Calculated properties

Crystal & Case & Functional & Remark & Harmonic wavenumber (intensity-weighted mean) [cm-1] \\
\hline
SiO$_2$(101) (α-cristobalite, 4.9 single silanols/nm²) & band of the rock of CH3 bonded to Si (the higher in wavenumber of 2 such; 2 modes per cell) at the reacting site after the step O-H* + SiMe3(NEt2) → O-SiMe2(NEt2)* + CH4, lateral cell size 1.6 nm² & r²SCAN+rVV10 & such values missed their lab check in r2SCAN+rVV10; the product may have lower forms & 840 \\